[r²SCAN+rVV10] hydroxylated monoclinic HfO2(001) surface bearing 7.6 bridging OH per nm², reaction O-H* + O-AlMe(OiPr)* → (O)2Al(OiPr)* + CH4 (later ligand exchange; following O-H* + AlMe2(OiPr) → O-AlMe(OiPr)* + CH4; the grafted Al is bonded to two O and one OH of the surface), in-plane supercell area of 1.06 nm² (remark: charges from the smooth valence density): QTAIM charge on the reacting O atom at the transition state = -1.37 e, QTAIM charge on the reacting H atom at the transition state = 0.43 e, QTAIM charge on the reacting Al atom at the transition state = 2.47 e, QTAIM charge on the reacting C atom at the transition state = -0.58 e